Computed values

## Pt5PbBi (I4/mmm), (001) surface
RPBE results
remark: relaxed again to a volume 9% larger than its try's
DFT-RPBE adsorption energy E_ads of O: 1.73 eV
RPBE adsorption energy of OH: 0.74 eV
difference in adsorption energy (O minus OH) calculated with the RPBE functional: 0.99 eV

## Ni5SiBi (Cmcm), (010)-oriented surface
RPBE results
DFT-RPBE adsorption energy E_ads of O: 2.30 eV
RPBE adsorption energy of OH: 1.11 eV
difference in adsorption energy (O minus OH) calculated with the RPBE functional: 1.20 eV

## Co3Pt7Ga2 (P-3m1), (0001)-oriented surface, slab: large
RPBE results
DFT-RPBE adsorption energy E_ads of O: 1.63 eV

## Th3Ni13B2 (P6/mmm), (0001)-oriented surface
RPBE results
DFT-RPBE adsorption energy E_ads of O: -0.97 eV
RPBE adsorption energy of OH: -0.85 eV
difference in adsorption energy (O minus OH) calculated with the RPBE functional: -0.12 eV

## LiPt5Cu3 (P-3m1), (0001)-oriented surface
RPBE results
DFT-RPBE adsorption energy E_ads of O: 1.97 eV

## Cd2Al2C (R-3m), (0001)-oriented surface, slab: large
RPBE results
DFT-RPBE adsorption energy E_ads of O: 0.95 eV

## RhZnSb (F-43m), (111)-oriented surface
RPBE results
DFT-RPBE adsorption energy E_ads of O: 1.44 eV
RPBE adsorption energy of CO: -1.19 eV
difference in adsorption energy (O minus CO) calculated with the RPBE functional: 2.63 eV

## NaSc2Ti4Nb4N11 (P-3m1), (0001)-oriented surface, slab: large
RPBE results
DFT-RPBE adsorption energy E_ads of O: 1.77 eV